Computed values

Formula & System & Method & Remark & Result \\
\hline
amorphous SiO2 with 4.1×10¹⁴ OH/cm² & tetrakis(tert-butoxo)hafnium adsorbed on a full inhibitor layer of (dimethylamino)trimethylsilane (bound by SiMe3(NMe2) + H* → SiC3H9* + C2H7N; 2.8 per nm²), less one molecule per cell,, 1.45 nm² periodic slab, gas held at 10 Pa & transition-state theory on rev-vdW-DF2//r2SCAN+rVV10 & not checked against measurements; one patch of a glass that a learned potential made; the slab has a lower form; with estimated vibrations & log10 θ_mol,eq (fractional, non-reactive) at 250 °C -10.0 \\
cubic BN & vacancy on the N sublattice (V_N), charge +2, spin 1/2, about Td symmetry, nucleus: B with 4 N at 1.54 to 1.61 Å, 2.39 Å from the atom with the most spin, mean of 12 alike & HSE06 & - & e²qQ/h for ¹¹B 0.77 MHz; η_Q 0.22; site spin magnetisation (Voronoi-cell integration) 0.005 electrons; s-projected spin magnetization within the atom's PAW sphere 0.001 electrons; l = 1 component of the spin population in the atom's PAW sphere 0.003 electrons \\
amorphous HfO2 with 6.7×10¹⁴ OH/cm² & reaction OH* + AcOH → OAc* + H2O (AcOH = acetic acid), simulation cell cross-section 1.19 nm² & rev-vdW-DF2//r2SCAN+rVV10 & r2SCAN+rVV10 missed its lab check on barriers; one patch of a glass that a learned potential made & ΔE‡ (from the adsorbed state) 0.20 eV; transition-state energy referenced to the reactants at infinite separation -0.94 eV \\
dissociative electron attachment to gas-phase SnBr2I yielding SnBrI⁻ + Br & - & PBE0-D3(BJ)//ωB97X-D3(BJ) & not checked against measurements & thermodynamic threshold energy at 0 K -0.20 eV \\